Calculations on a substitutional phosphorus impurity at the oxygen site (P_O) in monoclinic HfO2 (charge +1, at a 3-fold site of O, C1 symmetry) with r²SCAN yield a phosphorus–oxygen bond distance in the defect center of 1.775 Å and a net integrated spin magnetization of 0 μB.